Calculated properties

GGA-PBEsol run on TaRhIr2 (#123), at the lattice parameters of TaRhNi2 finished: electronic DOS in a window of about ±0.2 eV centered on the Fermi energy = 0.336 states/eV per atom, average Fermi velocity = 7.044 10⁵ m/s
HISS run on Cd5SSe3Te (I4mm) finished: electronic DOS in a window of about ±0.2 eV centered on the Fermi energy = 0.040 states/eV per atom
PBEsol+SOC run on TaNbMoAu (#216) finished: electronic DOS in a window of about ±0.2 eV centered on the Fermi energy = 0.840 states/eV per atom
MS0 run on Mg5Zn (#155) finished: electronic DOS in a window of about ±0.2 eV centered on the Fermi energy = 0.293 states/eV per atom
LDA run on PdAuNiIn (#47) finished: electronic DOS in a window of about ±0.2 eV centered on the Fermi energy = 0.269 states/eV per atom, average Fermi velocity = 4.169 10⁵ m/s
optPBE-vdW run on InRh2Si (#123) finished: electronic DOS in a window of about ±0.2 eV centered on the Fermi energy = 0.360 states/eV per atom, average Fermi velocity = 5.153 10⁵ m/s
HSE03 run on In3As2 (#164) finished: electronic DOS in a window of about ±0.2 eV centered on the Fermi energy = 0.302 states/eV per atom
GGA-PBEsol run on In4N3As (#6) finished: electronic DOS in a window of about ±0.2 eV centered on the Fermi energy = 0.103 states/eV per atom
HSE run on TiZrPbSe6 (#146) finished: electronic DOS in a window of about ±0.2 eV centered on the Fermi energy = 0.459 states/eV per atom
rev-vdW-DF2 run on Ti6GaO (R-3) finished: electronic DOS in a window of about ±0.2 eV centered on the Fermi energy = 0.936 states/eV per atom
GGA-PBEsol run on ScRuZn2 (#139) finished: electronic DOS in a window of about ±0.2 eV centered on the Fermi energy = 0.359 states/eV per atom, average Fermi velocity = 6.124 10⁵ m/s, Voigt–Reuss–Hill shear modulus = 51.62 GPa, Young's modulus (Voigt–Reuss–Hill average) = 137.9 GPa, elastic constant C11 = 176.7 GPa, elastic constant C12 = 137.1 GPa
OFR2 run on PtCuAl6 (P4/mmm) finished: electronic DOS in a window of about ±0.2 eV centered on the Fermi energy = 0.390 states/eV per atom
r²SCAN run on TaNbSi3C5 (#156), at a pressure of 1.5 GPa (remark: doubtful: the average over energy may be far from the value at the Fermi level itself, and can even change the other way) finished: electronic DOS in a window of about ±0.2 eV centered on the Fermi energy = 0.314 states/eV per atom
r²SCAN run on CaZnSi (#194) finished: electronic DOS in a window of about ±0.2 eV centered on the Fermi energy = 0.200 states/eV per atom
GGA-PBEsol run on Pt3Cd (#221), (001) biaxial strain, ε = -1.6% finished: electronic DOS in a window of about ±0.2 eV centered on the Fermi energy = 0.886 states/eV per atom, average Fermi velocity = 4.445 10⁵ m/s, total energy per atom referenced to zero strain = 5.387 meV atom⁻¹, average in-plane stress (tensile positive) = -3.667 GPa
GGA-PBEsol run on delafossite PdCoO2 (R-3m), +2.4% biaxial strain in the (0001) plane, other dimensions held finished: electronic DOS in a window of about ±0.2 eV centered on the Fermi energy = 0.196 states/eV per atom, average Fermi velocity = 4.491 10⁵ m/s, total energy per atom referenced to zero strain = 16.14 meV atom⁻¹, average in-plane stress (tensile positive) = 10.08 GPa
r2SCAN+rVV10+SOC run on LaCu2Ge2 (I4/mmm) finished: electronic DOS in a window of about ±0.2 eV centered on the Fermi energy = 0.274 states/eV per atom
SCAN run on AuCaBi (F-43m) finished: electronic DOS in a window of about ±0.2 eV centered on the Fermi energy = 0.105 states/eV per atom
r2SCAN+rVV10 run on TiRh2Ge2 (I4/mmm), +3% biaxial strain in the (001) plane finished: electronic DOS in a window of about ±0.2 eV centered on the Fermi energy = 0.674 states/eV per atom
SCAN run on Ti3AlC (Pm-3m) finished: electronic DOS in a window of about ±0.2 eV centered on the Fermi energy = 0.558 states/eV per atom
r2SCAN+rVV10 run on WZnAl2 (#119), (001) biaxial strain, ε = +1% finished: electronic DOS in a window of about ±0.2 eV centered on the Fermi energy = 0.124 states/eV per atom, total energy per atom referenced to zero strain = 3.341 meV atom⁻¹, average in-plane stress (tensile positive) = 3.644 GPa
LDA run on BaPtSb2 (#10) finished: electronic DOS in a window of about ±0.2 eV centered on the Fermi energy = 0.157 states/eV per atom, average Fermi velocity = 5.698 10⁵ m/s
r²SCAN run on Zr2ZnAl (#65) finished: electronic DOS in a window of about ±0.2 eV centered on the Fermi energy = 0.680 states/eV per atom, average Fermi velocity = 3.561 10⁵ m/s, unscreened plasma energy averaged over polarisation directions = 4.009 eV, directionally averaged resistivity–mean free path product = 13.59 10⁻¹⁶ Ω m²
r2SCAN+D3(BJ) run on Ta6Te3S (#38), uniaxial ε_[010] = -3%, ε⊥ = 0 finished: electronic DOS in a window of about ±0.2 eV centered on the Fermi energy = 0.559 states/eV per atom, longitudinal stress in uniaxial tension (+) or compression (−) = -7.745 GPa
r²SCAN run on ZrTi2N (Cmmm), on the lattice of ZrTi2O finished: electronic DOS in a window of about ±0.2 eV centered on the Fermi energy = 0.425 states/eV per atom, average Fermi velocity = 3.828 10⁵ m/s, unscreened plasma energy averaged over polarisation directions = 3.648 eV, directionally averaged resistivity–mean free path product = 17.48 10⁻¹⁶ Ω m²
r2SCAN-L run on NbWSiC3 (#156), (10-10) biaxial strain, ε = +0.8% finished: electronic DOS in a window of about ±0.2 eV centered on the Fermi energy = 0.442 states/eV per atom, total energy per atom referenced to zero strain = 2.002 meV atom⁻¹, average in-plane stress (tensile positive) = 3.447 GPa
HSE run on VTiSiC3 (#156), at a pressure of 3 GPa finished: electronic DOS in a window of about ±0.2 eV centered on the Fermi energy = 0.256 states/eV per atom
WC run on Ba2CuZn (R3m), at 3 GPa finished: electronic DOS in a window of about ±0.2 eV centered on the Fermi energy = 0.853 states/eV per atom, average Fermi velocity = 3.829 10⁵ m/s
AM05 run on Rh3PtGa2 (#10) finished: electronic DOS in a window of about ±0.2 eV centered on the Fermi energy = 0.714 states/eV per atom
GAM run on MnGaGe (#129), under +0.75% shear between [110] and [001] finished: electronic DOS in a window of about ±0.2 eV centered on the Fermi energy = 0.559 states/eV per atom, spin polarisation of the electronic states near the Fermi level = -25.64 %, largest single-site spin moment (m_max) = 3.284 μ_B, total energy per atom referenced to zero strain = 0.168 meV atom⁻¹, τ = 0.446 GPa; vs measured: unstrained MnGaGe (Cu2Sb type, P4/nmm): ordered moment 1.66 μB (for Mn, M(I) site)
r²SCAN run on Sc3NiGa3Ge2 (#189) finished: electronic DOS in a window of about ±0.2 eV centered on the Fermi energy = 0.511 states/eV per atom
rVV10 run on Zr3S4Te2 (#164), at a pressure of 1.5 GPa finished: electronic DOS in a window of about ±0.2 eV centered on the Fermi energy = 0.278 states/eV per atom